Calculations on 3R-silver gallium oxide with r2SCAN yield a hole Fröhlich mass of 1.4 mₑ and a Fröhlich effective mass for electrons of 0.37 mₑ.
With r2SCAN+rVV10, we obtain for MgMnGa4Se8 (C2) (at 600 K) a median mean free path of heat carriers of 41 nm, a median phonon group velocity (heat-carrying modes) of 2.1 km/s and a median lifetime of the phonons responsible for heat conduction of 19 ps.
Calculations on CsHoSiS4 (P212121) with r2SCAN+rVV10 yield an axial strain ε_a (%) at a volume strain of 1% of 0.33, a percentage b-axis strain at 1% volumetric strain of 0.24 and a per cent change in c-axis length for a unit-cell volume change of 1 per cent of 0.44.
With HSE06 + SOC, we obtain for mobile holes (h⁺) in Sr-åkermanite (strontium magnesium disilicate) (P-421m) a S (300 K, doping 1e+18 cm⁻³) of 759 μV K⁻¹, a S (300 K, doping 1e+19 cm⁻³) of 560 μV K⁻¹, a S (300 K, doping 1e+20 cm⁻³) of 363 μV K⁻¹ and a S (300 K, doping 1e+21 cm⁻³) of 170 μV K⁻¹.